crystal  method  remark  base-10 logarithm of the hole concentration per cm³  log10(compensating charge concentration [cm^-3])  supersaturation in energy terms [eV]
aluminum-doped 4H-SiC with a doping concentration of 10^20.15 cm⁻³, annealed at 1200 °C after growth at 2200 °C, an anion share of 1 and a hydrogen pressure of 10^−1 bar  Ours   (r²SCAN)  hydrogen from H2 or its compound with the anion, whichever gives it the lower chemical potential  19.66  15.57  -0.535